{"formula": "NaCd2ScCl8", "sg": "P2/m", "xc": "r²SCAN+rVV10", "number of 4d electrons per cadmium atom in filled states": 10, "centroid of the occupied Cd 4d PDOS (E_VBM = 0) [eV]": -6.48, "number of 3d electrons per scandium atom in filled states": 1.5, "number of 3p electrons per chlorine atom in filled states": 5.6, "centroid of the occupied Cl 3p PDOS (E_VBM = 0) [eV]": -1.38}